Calculated properties

- monoclinic KO3Cl, (010) surface plane, 11.2 Å film: BLYP conduction band minimum below the vacuum level 1.33 eV
- Zn2GeO4 in I-42d, (110) surface, 12.6 Å film: HSE06@PBE theoretical band gap Eg 3.82 eV [experiment: bulk Zn2GeO4 (willemite, R-3): band gap 4.6 eV]